DFT results

According to evGW0@PBEsol, Au2 Ge1 O3 (#9) has a theoretical VBM–CBM gap of 1.71 eV. At the HISS+SOC level, Ge2 Hf1 Ni1 (#129) shows a theoretical VBM–CBM gap of 0.00 eV. At the hybrid DFT (HSE06) level, Rh1 Ta6 Zr2 (#71) shows a theoretical VBM–CBM gap of 0.00 eV. In experiments on bulk LaPtBN (P4/nmm), the band gap is 0 eV (a metal, no gap). According to hybrid DFT (HSE06), the (100) surface of LaPtBN (P4/nmm) (5.7 Å film) has a theoretical VBM–CBM gap of 0.00 eV. At the hybrid DFT (HSE06) level, the (100) Nb1 Ti2 Zn1 surface (#139) (7.9 Å thin film) shows a theoretical VBM–CBM gap of 0.00 eV. At the DFT-LDA level, Hg1 O3 Zn2 (#12) shows a theoretical VBM–CBM gap of 0.41 eV. According to DFT (PBEsol), the (110) Ag2 Ge1 S4 Sb1 surface (#31) (10.3 Å thin film) has a theoretical VBM–CBM gap of 1.19 eV. At the PBEsol+DMFT level, a (11-20) film of CuFeSb (about 8 Å thick) shows a theoretical VBM–CBM gap of 0.00 eV.